Calculations on a free-standing (110) slab of tetragonal (P42/nmc) HfO2 with 6 cation layers (indexing cell: 3.6 × 3.6 × 5.2 Å, surface substitution: 3 O by 2 N, substitutions per face: 1 per 26 Å² cell) with HSE06 on r2SCAN+rVV10 geometries (remark: not checked against measurements; it may have no barrier to the lower form; only metastable; the k-mesh can miss a band edge) yield an ionisation energy (mean of both faces) of 7.56 eV, an electron affinity (mean of both faces) of 3.34 eV and a calculated band gap (counting any surface states) of 4.2 eV.
With one-shot HSE06 on r2SCAN+rVV10 orbitals and geometries, we obtain for a freestanding ZrO2 membrane with (101) faces and 8 cation layers, derived from the polar oIII polymorph (Pca2_1) (polar axis along c, 1 NH3 adsorbed on each surface per 37 Å² cell) (remark: this method missed its lab check; it may have no barrier to the lower form; sensitive to the arrangement of H; only metastable; the k-mesh can miss a band edge) an ionisation energy (from the bulk band edge, polarization's positive face) of 6.85 eV and an ionisation energy (from the bulk band edge, polarization's negative face) of 8.12 eV.
Calculations on a free-standing (101) film of 6 cation layers cut from tetragonal (P42/nmc) HfO2 (indexed on a 3.6 × 3.6 × 5.2 Å cell, bare, doped with 1 La for Hf and 1 interstitial H per 45 Å² cell, dopants in the second cation layer) with one-shot HSE06 on r2SCAN+rVV10 orbitals and geometries (remark: not checked against measurements; the doped film is only metastable; the k-mesh can miss a band edge) yield an ionisation energy (face near the dopants) of 7.77 eV, an ionisation energy (far face) of 7.68 eV, an electron affinity (face near the dopants) of 2.28 eV, an electron affinity (far face) of 2.19 eV and a calculated band gap (counting any surface states) of 5.5 eV.
With r2SCAN+rVV10, we obtain for a free-standing (101) film of 6 cation layers cut from polar orthorhombic (Pca21) Hf0.5Zr0.5O2 (polar axis c, Hf and Zr in alternate planes, with 1 × (F⁻ added on the positive face and O replaced by F on the negative face) per 37 Å² cell) (remark: not checked against measurements; the k-mesh can miss a band edge) an ionisation energy (polarization's positive face) of 7.13 eV, an ionisation energy (polarization's negative face) of 7.46 eV, an electron affinity (polarization's positive face) of 3.01 eV, an electron affinity (polarization's negative face) of 3.33 eV and a calculated band gap (counting any surface states) of 4.1 eV.
With r2SCAN+rVV10, we obtain for a free-standing wurtzite (P6_3mc) ZnO(0001) slab with 2 cation layers (2×2 in-plane supercell, A = 36 Å², 2 OH⁻ added to the positive termination and an equal number of H⁺ to the negative one) (remark: not checked against measurements; sensitive to the arrangement of H; the k-mesh can miss a band edge) an ionisation energy (polarization's positive face) of 4.14 eV, an ionisation energy (polarization's negative face) of 5.12 eV, an electron affinity (polarization's positive face) of 2.29 eV, an electron affinity (polarization's negative face) of 3.28 eV and a calculated band gap (counting any surface states) of 1.9 eV.
With one-shot HSE06 on r2SCAN+rVV10 orbitals and geometries, we obtain for a free-standing (10-11) film of 6 cation layers cut from hexagonal (P-3m1) La2O3 (pristine surface, indexed using lattice parameters 3.9, 3.9 and 6.1 Å) (remark: this method missed its lab check; the k-mesh can miss a band edge) an ionisation energy (from the bulk band edge, mean of both faces) of 3.06 eV.
With r2SCAN+rVV10, we obtain for an unsupported (100) nanosheet of 9 cation layers taken from cubic rock-salt AlN (Fm-3m) (clean slab) (remark: the same calculation in HSE06 missed its lab check; the k-mesh can miss a band edge) an ionisation energy (from the bulk band edge, mean of both faces) of 4.85 eV.